Calculated properties

r2SCAN predicts that Cr3Fe (Cmmm) has a volume-specific absorption cross-section σ_abs/V of a small sphere in H₂O (400–700 nm) of 8.7 μm²/μm³ and a volume-specific absorption cross-section σ_abs/V of a small sphere in H₂O (700–1350 nm) of 3.9 μm²/μm³.
r2SCAN gives InZr2 (C2/m) a volume-specific absorption cross-section σ_abs/V of a small sphere in H₂O (400–700 nm) of 12 μm²/μm³ and a volume-specific absorption cross-section σ_abs/V of a small sphere in H₂O (700–1350 nm) of 4.5 μm²/μm³.
r2SCAN predicts that BaGePd4 (C2/m) has a volume-specific absorption cross-section σ_abs/V of a small sphere in H₂O (400–700 nm) of 19 μm²/μm³ and a volume-specific absorption cross-section σ_abs/V of a small sphere in H₂O (700–1350 nm) of 6.4 μm²/μm³.
r2SCAN predicts that Ag2Ga3Sc3 (Cmcm) has a volume-specific absorption cross-section σ_abs/V of a small sphere in H₂O (400–700 nm) of 20 μm²/μm³ and a volume-specific absorption cross-section σ_abs/V of a small sphere in H₂O (700–1350 nm) of 6.3 μm²/μm³.
r2SCAN predicts that Pd2Y4Zn (R-3m) has a volume-specific absorption cross-section σ_abs/V of a small sphere in H₂O (400–700 nm) of 32 μm²/μm³ and a volume-specific absorption cross-section σ_abs/V of a small sphere in H₂O (700–1350 nm) of 6.5 μm²/μm³.
r2SCAN+rVV10 gives AsBaF (C2/m) a volume-specific absorption cross-section σ_abs/V of a small sphere in H₂O (400–700 nm) of 16 μm²/μm³ and a volume-specific absorption cross-section σ_abs/V of a small sphere in H₂O (700–1350 nm) of 3.7 μm²/μm³.
r2SCAN gives NiPPt (P2_1/m) a volume-specific absorption cross-section σ_abs/V of a small sphere in H₂O (400–700 nm) of 14 μm²/μm³ and a volume-specific absorption cross-section σ_abs/V of a small sphere in H₂O (700–1350 nm) of 5.4 μm²/μm³.
r2SCAN predicts that Al2InPd8 (C2/m) has a volume-specific absorption cross-section σ_abs/V of a small sphere in H₂O (400–700 nm) of 22 μm²/μm³ and a volume-specific absorption cross-section σ_abs/V of a small sphere in H₂O (700–1350 nm) of 5.1 μm²/μm³.
r2SCAN predicts that HfNbTa2 (Immm) has a volume-specific absorption cross-section σ_abs/V of a small sphere in H₂O (400–700 nm) of 19 μm²/μm³ and a volume-specific absorption cross-section σ_abs/V of a small sphere in H₂O (700–1350 nm) of 3.1 μm²/μm³.
r2SCAN gives B6Hf3Nb2 (Cmmm) a volume-specific absorption cross-section σ_abs/V of a small sphere in H₂O (400–700 nm) of 12 μm²/μm³ and a volume-specific absorption cross-section σ_abs/V of a small sphere in H₂O (700–1350 nm) of 6.6 μm²/μm³.
r2SCAN predicts that GePd3 (Pm-3m) has a volume-specific absorption cross-section σ_abs/V of a small sphere in H₂O (400–700 nm) of 9.6 μm²/μm³ and a volume-specific absorption cross-section σ_abs/V of a small sphere in H₂O (700–1350 nm) of 2.1 μm²/μm³.
r2SCAN predicts that GaLa5Ni2 (I4/mcm) has a volume-specific absorption cross-section σ_abs/V of a small sphere in H₂O (400–700 nm) of 17 μm²/μm³ and a volume-specific absorption cross-section σ_abs/V of a small sphere in H₂O (700–1350 nm) of 4.0 μm²/μm³.
r2SCAN gives BaAu3Sn4 (P4/mmm) a volume-specific absorption cross-section σ_abs/V of a small sphere in H₂O (400–700 nm) of 16 μm²/μm³ and a volume-specific absorption cross-section σ_abs/V of a small sphere in H₂O (700–1350 nm) of 4.0 μm²/μm³.
r2SCAN predicts that Ac2Mg6Si3 (P-62m) has a volume-specific absorption cross-section σ_abs/V of a small sphere in H₂O (400–700 nm) of 11 μm²/μm³ and a volume-specific absorption cross-section σ_abs/V of a small sphere in H₂O (700–1350 nm) of 2.8 μm²/μm³.
r2SCAN gives B4PrRh4 (P4_2/nmc) a volume-specific absorption cross-section σ_abs/V of a small sphere in H₂O (400–700 nm) of 15 μm²/μm³ and a volume-specific absorption cross-section σ_abs/V of a small sphere in H₂O (700–1350 nm) of 5.1 μm²/μm³.
r2SCAN gives Ge4La3Pd2Rh2 (Immm) a volume-specific absorption cross-section σ_abs/V of a small sphere in H₂O (400–700 nm) of 20 μm²/μm³ and a volume-specific absorption cross-section σ_abs/V of a small sphere in H₂O (700–1350 nm) of 6.8 μm²/μm³.